Calculated properties

formula & system & method & remark & ¹⁷O quadrupole coupling constant (C_Q) [MHz] \\
\hline
amorphous InGaZnO$_{4}$ cooled from the melt at 270 K/ps & O atom (bonded to 2 Ga and 1 Zn; 3.49 Å from the defect) at an O vacancy (charge 0; the missing O was bonded to 3 In and 1 Ga; nearest metals In at 1.5 Å, In at 2.1 Å, In at 2.4 Å, Ga at 2.8 Å and In at 3.7 Å) & HSE06 on r2SCAN geometries & such values missed their lab check; a learned potential made the glass & 3.92 \\